{"compound": "AlCuGa2Y", "space_group": "I-4m2, #119", "method": "r2SCAN", "compression modulus [GPa]": 96}
{"compound": "MgRh2Ga2", "space_group": "P4/mbm", "method": "r2SCAN", "compression modulus [GPa]": 155}
{"compound": "BaGe2In2Sr", "space_group": "P-3m1, #164", "method": "r2SCAN", "compression modulus [GPa]": 41}
{"compound": "DyGeNi", "space_group": "Pnma, #62", "method": "r2SCAN", "compression modulus [GPa]": 114}
{"compound": "FeGeLaN", "space_group": "P4/nmm, #129", "method": "r2SCAN", "compression modulus [GPa]": 121}
{"compound": "RbGdS2", "space_group": "R-3m", "method": "r2SCAN+rVV10", "compression modulus [GPa]": 47}
{"compound": "Ba4Se3Si2Te5", "space_group": "P1, #1", "method": "r2SCAN+rVV10", "compression modulus [GPa]": 29}
{"compound": "Ce2O4SeSi", "space_group": "Pbcm, #57", "method": "r2SCAN+U", "compression modulus [GPa]": 106}
{"compound": "HfPd7", "space_group": "I4/mmm, #139", "method": "r2SCAN", "compression modulus [GPa]": 184}
{"compound": "Pd3Pt2Sr", "space_group": "P6/mmm, #191", "method": "r2SCAN", "compression modulus [GPa]": 138}
{"compound": "NbRu3Ta2", "space_group": "Pmma, #51", "method": "r2SCAN", "compression modulus [GPa]": 262}
{"compound": "Al5CrZr", "space_group": "P4/mmm, #123", "method": "r2SCAN", "compression modulus [GPa]": 99}
{"compound": "Sr3Ta2O8", "space_group": "C2/c", "method": "r2SCAN", "compression modulus [GPa]": 95}
{"compound": "InNaO2", "space_group": "R-3m, #166", "method": "r2SCAN", "compression modulus [GPa]": 105}
{"compound": "GaSi3Ti2", "space_group": "Amm2, #38", "method": "r2SCAN", "compression modulus [GPa]": 134}
{"compound": "Ir3Ni4", "space_group": "I4/mmm, #139", "method": "r2SCAN", "compression modulus [GPa]": 258}
{"compound": "VWB2", "space_group": "Pmc21", "method": "r2SCAN", "compression modulus [GPa]": 327}
{"compound": "NbSc2", "space_group": "C2/m, #12", "method": "r2SCAN", "compression modulus [GPa]": 81}
{"compound": "F5N2Sb", "space_group": "Immm, #71", "method": "r2SCAN+rVV10", "compression modulus [GPa]": 17}
{"compound": "K2MgO6Pt2", "space_group": "C2/m, #12", "method": "r2SCAN", "compression modulus [GPa]": 94}
{"compound": "BaGaSr2", "space_group": "I4/mmm, #139", "method": "r2SCAN", "compression modulus [GPa]": 17}
{"compound": "C12Ho8Rh5", "space_group": "C2/m, #12", "method": "r2SCAN", "compression modulus [GPa]": 124}
{"compound": "HfSc3Zr2", "space_group": "Pmmn, #59", "method": "r2SCAN", "compression modulus [GPa]": 70}
{"compound": "CrSe3Y", "space_group": "Pnma, #62", "method": "r2SCAN", "compression modulus [GPa]": 68}
{"compound": "Co2Na5S5", "space_group": "I4mm, #107", "method": "r2SCAN", "compression modulus [GPa]": 32}
{"compound": "CaBi2RuO8", "space_group": "P2/m", "method": "r2SCAN", "compression modulus [GPa]": 134}
{"compound": "BaMgSnTe3", "space_group": "P21/m, #11", "method": "r2SCAN+rVV10", "compression modulus [GPa]": 21}
{"compound": "Au2Ge4Y3", "space_group": "C2/m, #12", "method": "r2SCAN", "compression modulus [GPa]": 94}
{"compound": "C14H12MnN2O6", "space_group": "P21/c, #14", "method": "r2SCAN+rVV10", "compression modulus [GPa]": 24}
{"compound": "Ga2NiZn", "space_group": "Cmcm, #63", "method": "r2SCAN", "compression modulus [GPa]": 106}
{"compound": "Cs3NaO8W2", "space_group": "P-3m1, #164", "method": "r2SCAN", "compression modulus [GPa]": 27}
{"compound": "As2AuIn", "space_group": "C2/m, #12", "method": "r2SCAN", "compression modulus [GPa]": 59}